Calculations on gallium-doped Si3Ge (P-4m2) containing 7.5×10²⁰ cm⁻³ of substitutional Ga_Ge (6.25% of that sublattice) (ordered alloy, periodic array of neutral dopants, at the undoped r2SCAN lattice, no spin-orbit coupling) with TASK on r2SCAN geometries (remark: not checked against measurements) yield an energy of the conduction valley at 0.33 of the way from Γ to Z relative to the band edge (undoped host) of 0.254 eV and a change on doping in the energy of the conduction valley at 0.33 of the way from Γ to Z relative to the band edge of -0.014 eV.

Calculations on arsenic-doped Si3Ge (P-4m2) containing 7.5×10²⁰ cm⁻³ of substitutional As_Si (2.08% of that sublattice) (ordered alloy, periodic array of neutral dopants, site beside 2 Si and 2 Ge, at the undoped r2SCAN lattice, site symmetry mm2, no spin-orbit coupling) with TASK on r2SCAN geometries (remark: not checked against measurements; another form is close in energy, and other methods may prefer it) yield an energy of the conduction valley at 0.33 of the way from Γ to Z relative to the band edge (undoped host) of 0.254 eV and a change on doping in the energy of the conduction valley at 0.33 of the way from Γ to Z relative to the band edge of -0.017 eV.

Calculations on heavily aluminum-doped Si3Ge (P-4m2) with 4.17% silicon-site substitution (1.5×10²¹ cm⁻³) (ordered alloy, periodic array of neutral dopants, site beside 2 Si and 2 Ge, at the undoped r2SCAN lattice, site symmetry mm2, no spin-orbit coupling) with LAK on r2SCAN geometries (remark: not checked against measurements; another form is close in energy, and other methods may prefer it) yield an energy of the conduction valley at 0.33 of the way from Γ to Z relative to the band edge (undoped host) of 0.156 eV and a change on doping in the energy of the conduction valley at 0.33 of the way from Γ to Z relative to the band edge of 0.008 eV.

With LAK on r2SCAN geometries, we obtain for indium-doped Si3Ge (P-4m2) containing 7.5×10²⁰ cm⁻³ of substitutional In_Ge (6.25% of that sublattice) (ordered alloy, periodic array of neutral dopants, at the undoped r2SCAN lattice, no spin-orbit coupling) (remark: not checked against measurements) an energy of the conduction valley at 0.33 of the way from Γ to Z relative to the band edge (undoped host) of 0.156 eV and a change on doping in the energy of the conduction valley at 0.33 of the way from Γ to Z relative to the band edge of -0.010 eV.